First-principles data

Task: estimate the ωB97M-V/SMD//B3LYP-D4 result for the first transition state in the aqueous cleavage of the Si-O bond of Si-OH at a corner of the cage Si4O6, whose other corners bear H (a cluster model of SiO2) by acid hydrolysis with H3O⁺ (3 further explicit waters, etchant at 1 mol/L, associative path; at this point: Si-O forms).
Answer: Si-O Wiberg bond order (bond to the leaving group) 0.82, intrinsic atomic orbital charge on the central Si 1.91 e, intrinsic atomic orbital charge on the leaving O -0.88 e and Si-O Wiberg bond order (forming bond) 0.14

Task: estimate the ωB97M-V/SMD//B3LYP-D4 result for the second transition state in the aqueous cleavage of the Si-O bond of Si(OSiH3)(OH)F-OSiH3 (a cluster model of SiO2) by HF2⁻ with NH4⁺ (3 further explicit waters, etchant at 1 mol/L, its parts already together, associative path; at this point: H transfer) (remark: the vibrations don't confirm a saddle).
Answer: Si-O Wiberg bond order (bond to the leaving group) 0.45, intrinsic atomic orbital charge on the central Si 1.96 e and intrinsic atomic orbital charge on the leaving O -0.92 e

Task: estimate the ωB97M-V/SMD//B3LYP-D4 result for the first transition state in the aqueous cleavage of the Si-O bond of SiH2(SiH3)-OH (a cluster model of silicon) by acid hydrolysis with H3O⁺ (3 further explicit waters, etchant at 1 mol/L, associative path; at this point: Si-O forms and H transfer).
Answer: Si-O Wiberg bond order (bond to the leaving group) 0.60, intrinsic atomic orbital charge on the central Si 0.81 e, intrinsic atomic orbital charge on the leaving O -0.79 e and Si-O Wiberg bond order (forming bond) 0.11

Q: What does ωB97M-V/SMD//B3LYP-D4 give for the intermediate in the aqueous cleavage of the Si-O bond of Si(OSiH3)(CH3)2-OSiH3 (a cluster model of a low-k organosilicate) by F⁻ with NH4⁺ (3 further explicit waters, etchant at 1 mol/L, its parts already together, associative path; at this point: adduct)?
A: The Si-O Wiberg bond order (bond to the leaving group) is 0.52, the intrinsic atomic orbital charge on the central Si is 1.66 e, the intrinsic atomic orbital charge on the leaving O is -1.02 e and the Si-F Wiberg bond order (new bond) is 0.33.

Task: estimate the ωB97M-V/SMD//B3LYP-D4 result for the intermediate in the aqueous cleavage of the Si-O bond of Si(OSiH3)3-OSiH3 (a cluster model of SiO2) by HO2⁻ (keeping its O-O bond) (3 further explicit waters, etchant at 1 mol/L, associative path; at this point: adduct).
Answer: Si-O Wiberg bond order (bond to the leaving group) 0.67, intrinsic atomic orbital charge on the central Si 1.84 e and intrinsic atomic orbital charge on the leaving O -1.01 e